Computed values

- monoclinic hafnia (P2₁/c), Ti_Hf-V_O pair, charge +1, spin 1/2, on the O site with 3 Hf at a mean 2.08 Å, about C1 symmetry, nucleus: Hf with 7 O at 2.06 to 2.27 Å, 3.32 Å from the atom with the most spin: r2SCAN on HSE06 geometries (remark: hardly checked against measurements for such a metal; the isotropic part lacks core polarization) isotropic component of the ¹⁷⁷Hf hyperfine tensor 13.6 MHz, ¹⁷⁷Hf anisotropic hyperfine parameter b (A∥ = a + 2b) 0.38 MHz